Calculations on C on O's site with added H near the interface of amorphous SiO2 on amorphous InGaZnO4 (model 2) (1.9 Å into the amorphous InGaZnO4 from interface 1) with HISS (remark: one site in one model; includes a wider rearrangement of the stack; an unsure charge correction; the passivant doesn't stay bonded at the defect; its depth differs with its charge; not checked against measurements) yield an energy released on binding a free H atom, with the Fermi level at the valence-band maximum of amorphous InGaZnO4 of 6.13 eV and an energy gain on capture of a free H atom (positive if bound), Fermi level at the centre of the a-InGaZnO4 gap of 4.35 eV.
With r²SCAN, we obtain for O on C's site with added H near the interface of SiO2 on the polar faces of 4H-SiC (4.2 Å into the 4H-SiC from interface 1, the Si face, (0001), of 4H-SiC against SiO2) (remark: one site in one model; not checked against measurements) an Eb(H) at constant q = +2 (vs. free H atom, Eb > 0 means bound) of -0.31 eV, an Eb(H) at constant q = +1 (vs. free H atom, Eb > 0 means bound) of 2.40 eV, an Eb(H) at constant q = 0 (vs. free H atom, Eb > 0 means bound) of 1.98 eV, a hydrogen binding energy referenced to the isolated atom (εF = E_VBM of 4H-SiC, positive if favorable) of 1.01 eV, a BE w.r.t. free H atom (positive = bound, midgap EF in 4H-SiC) of 2.31 eV and a binding energy with respect to free atomic hydrogen for a Fermi level at the 4H-SiC conduction-band edge (positive means favourable) of 2.08 eV.